Calculated properties

[r2SCAN+rVV10] KPtH2Cl8 (space group P-1): minimum H–Cl interatomic distance = 1.31 Å, minimum Pt–Cl interatomic distance = 2.30 Å, minimum K–Cl interatomic distance = 3.13 Å
[r2SCAN+rVV10] RbCeGaS4 (space group P21/m): minimum Ga–S interatomic distance = 2.23 Å, minimum Ce–S interatomic distance = 2.72 Å, minimum Rb–S interatomic distance = 3.21 Å
[r²SCAN] NbCrNi (space group Amm2): shortest Cr–Cr bond length = 2.36 Å, shortest Ni–Ni bond length = 2.36 Å, minimum Cr–Ni interatomic distance = 2.40 Å, minimum Nb–Ni interatomic distance = 2.82 Å, minimum Nb–Cr interatomic distance = 2.83 Å
[r2SCAN+U] Hg2CrPaO6 (space group R-3): minimum Cr–O interatomic distance = 2.00 Å, minimum Pa–O interatomic distance = 2.19 Å, minimum Hg–O interatomic distance = 2.22 Å